First-principles data

## MgLaAgGe2 (space group F222)
r²SCAN+SOC results
volume per atom: 21.5 Å³ per atom